Simulation summary

MnSn [P6/mmm] was studied in HISS, where its density of states N(E) averaged over approximately E_F ± 0.2 eV equals 0.325 states/eV per atom, its spin polarisation near the Fermi level equals 4.87 % and its largest local magnetic moment (spin contribution) equals 4.400 μB.

Within revTPSS, SnGe5 [P3m1] is found to have a density of states N(E) averaged over approximately E_F ± 0.2 eV of 0.046 states/eV per atom.

Within TM, SnMnMg [P4/nmm, No. 129] is found to have a density of states N(E) averaged over approximately E_F ± 0.2 eV of 0.606 states/eV per atom, a spin polarisation near the Fermi level of -33.56 % and a largest local magnetic moment (spin contribution) of 3.546 μB.

cubic titanium trialuminide (uniaxial [110] strain of +1%) was studied in DFT (PBEsol), where its density of states N(E) averaged over approximately E_F ± 0.2 eV equals 0.596 states/eV per atom, its average v_F equals 5.167 10⁵ m/s, its ΔE vs. the undeformed cell equals 0.788 meV per atom and its stress along the uniaxial loading direction (positive for tension) equals 1.829 GPa.

Within DFT (r2SCAN), HfZr2TaN4 [P3m1] is found to have a density of states N(E) averaged over approximately E_F ± 0.2 eV of 0.343 states/eV per atom.

Within hybrid DFT (HSE06), Zn2LaS3 [P-3m1] is found to have a density of states N(E) averaged over approximately E_F ± 0.2 eV of 0.267 states/eV per atom, an arithmetic mean of the Voigt and Reuss shear moduli of 33.02 GPa, a VRH Young's modulus of 87.14 GPa, a C11 of 118.4 GPa, a C12 of 61.12 GPa and a C13 of 52.61 GPa.

Within r2SCAN+SOC, Ga₂Au₂ScCa [P3̄m1, No. 164] (external pressure of 4 GPa) is found to have a density of states N(E) averaged over approximately E_F ± 0.2 eV of 0.367 states/eV per atom.

Within r2SCAN+rVV10, RhMn [Pm3̄m, No. 221] (+2.4% equibiaxial strain in (110), other strain components zero) is found to have a density of states N(E) averaged over approximately E_F ± 0.2 eV of 0.971 states/eV per atom, an average v_F of 3.661 10⁵ m/s, a spin polarisation near the Fermi level of 60.46 %, a largest local magnetic moment (spin contribution) of 3.796 μB, a ΔE vs. the undeformed cell of 20.09 meV per atom and a mean in-plane stress σ_∥ (positive = tensile) of 8.807 GPa. Experiment gives unstrained RhMn (tetragonal CuAu (L1_0) type, P4/mmm) an ordered moment of 2.3 μB (for Mn, 77 K, neutron diffraction).

Within r2SCAN+rVV10, CaZn3Al [I4mm] is found to have a density of states N(E) averaged over approximately E_F ± 0.2 eV of 0.389 states/eV per atom.

PtRhSi [F4̄3m, No. 216] was studied in DFT (r2SCAN), where its density of states N(E) averaged over approximately E_F ± 0.2 eV equals 0.317 states/eV per atom, its average v_F equals 9.284 10⁵ m/s, its arithmetic mean of the Voigt and Reuss shear moduli equals 84.87 GPa, its VRH Young's modulus equals 227.0 GPa, its C11 equals 438.2 GPa and its C12 equals 130.3 GPa.

Sc2SnN3 [Immm] was studied in DFT (PBEsol), where its density of states N(E) averaged over approximately E_F ± 0.2 eV equals 0.255 states/eV per atom, its arithmetic mean of the Voigt and Reuss shear moduli equals 91.86 GPa, its VRH Young's modulus equals 232.3 GPa, its Poisson's ratio (Hill) equals 0.265, its longitudinal wave velocity of the polycrystalline aggregate equals 7.064 km/s and its v_t (polycrystal) equals 3.997 km/s.

Within DFT (PBEsol), hcp Ru [P63/mmc] is found to have a density of states N(E) averaged over approximately E_F ± 0.2 eV of 0.783 states/eV per atom and an average v_F of 6.642 10⁵ m/s.

MoTa₂Nb [F4̄3m, No. 216] was studied in DFT (PBEsol), where its density of states N(E) averaged over approximately E_F ± 0.2 eV equals 1.060 states/eV per atom, its average v_F equals 6.010 10⁵ m/s, its directionally averaged bare plasma frequency equals 8.519 eV and its direction-averaged resistivity scaling figure of merit (ρ_0λ) equals 4.891 10⁻¹⁶ Ω m².

Within HSE12s, RuCuAg₂ [I4̄m2, No. 119] is found to have a density of states N(E) averaged over approximately E_F ± 0.2 eV of 0.275 states/eV per atom, a spin polarisation near the Fermi level of -33.32 % and a largest local magnetic moment (spin contribution) of 2.229 μB.

Within DFT (PBEsol), NiRh₂Mo₃ [P6̄m2, No. 187] is found to have a density of states N(E) averaged over approximately E_F ± 0.2 eV of 0.927 states/eV per atom, an arithmetic mean of the Voigt and Reuss shear moduli of 92.94 GPa, a VRH Young's modulus of 250.7 GPa, a C11 of 377.9 GPa, a C12 of 268.7 GPa and a C13 of 174.2 GPa.

La₃O₂S [P3̄m1, No. 164] (cell parameters taken from La₃N₂S) was studied in WC, where its density of states N(E) averaged over approximately E_F ± 0.2 eV equals 0.479 states/eV per atom.

TaNbN [P31m] was studied in PBEsol+SOC, where its density of states N(E) averaged over approximately E_F ± 0.2 eV equals 0.376 states/eV per atom.

Within AM05+SOC, Mo2BC [Amm2] is found to have a density of states N(E) averaged over approximately E_F ± 0.2 eV of 0.492 states/eV per atom.

Within WC, Pd2B [C2/m] (on the lattice of Ni2B) is found to have a density of states N(E) averaged over approximately E_F ± 0.2 eV of 0.229 states/eV per atom.

Within r2SCAN+rVV10, WPdNi2 [I-4m2] is found to have a density of states N(E) averaged over approximately E_F ± 0.2 eV of 0.596 states/eV per atom and an average v_F of 3.631 10⁵ m/s.

Within DFT (LDA), Ru₄FeMnTa₂ [I4/mmm, No. 139] is found to have a density of states N(E) averaged over approximately E_F ± 0.2 eV of 0.983 states/eV per atom, a spin polarisation near the Fermi level of -11.16 % and a largest local magnetic moment (spin contribution) of 3.164 μB.

Within optB88-vdW, RuNb₂Ta [F4̄3m, No. 216] is found to have a density of states N(E) averaged over approximately E_F ± 0.2 eV of 0.626 states/eV per atom and an average v_F of 4.915 10⁵ m/s.

Zr₃HfC [Pm3̄m, No. 221] was studied in DFT (PBEsol), where its density of states N(E) averaged over approximately E_F ± 0.2 eV equals 1.115 states/eV per atom, its arithmetic mean of the Voigt and Reuss shear moduli equals 63.49 GPa, its VRH Young's modulus equals 165.2 GPa, its C11 equals 226.0 GPa, its C12 equals 94.68 GPa and its C44 equals 62.09 GPa.

Within DFT (PBEsol), LaAu2Zn2 [I4/mmm] (+1% uniaxial strain along [001]) is found to have a density of states N(E) averaged over approximately E_F ± 0.2 eV of 0.573 states/eV per atom, a ΔE vs. the undeformed cell of 0.090 meV per atom and a stress along the uniaxial loading direction (positive for tension) of 0.326 GPa.